First-principles data

formula; symmetry; case; method; volume [Å³/atom]
NiAu; R3̄m, rhombohedral; -; r2SCAN+rVV10; 14.3
BaAu₂Zn₂; I4/mmm, tetragonal; -; HSE06 hybrid DFT; 23.4
CoInO₄; P2₁/c, monoclinic; -; MACE-MPA-0 (machine-learned potential); 11.4
ordered BeSe₀.₅Te₀.₅; P4̄m2, tetragonal; -; MS-PBEl; 20.0
W₂VSi₂Ge; Cmmm, orthorhombic; -; DFT (PBEsol); 14.1
Cu₂In₄SbPSe₄; C222, orthorhombic; -; rev-vdW-DF2; 26.8
SiHF₃; Cmc2₁, orthorhombic; at a pressure of 3 GPa; SevenNet-0+D3(BJ) (machine-learned potential); 10.6
AlScIn₂N₄; C2/m, monoclinic; -; DFT (PBEsol); 11.2